rev-vdW-DF2 run on HCO on CO-precovered Ru(0001) (5.9 CO/nm²), surface cell area 1.02 nm² (remark: an adsorbed state may be short-lived) finished: minimum bond length from adsorbed-species carbon to surface ruthenium = 2.07 angstrom, minimum bond length from adsorbed-species oxygen to surface ruthenium = 2.07 angstrom, r(C–H) within the adsorbate = 1.11 angstrom, r(C–O) within the adsorbate = 1.31 angstrom
rev-vdW-DF2 run on CH3CHCH2 adsorbed on Al/Ru-terminated RuAl(110) finished: minimum bond length from adsorbed-species carbon to surface ruthenium = 2.17 angstrom, minimum bond length from adsorbed-species carbon to surface aluminum = 2.45 angstrom, minimum bond length from adsorbed-species hydrogen to surface ruthenium = 1.99 angstrom, longest carbon-hydrogen bond length in the adsorbate = 1.15 angstrom, longest carbon-carbon bond length in the adsorbate = 1.51 angstrom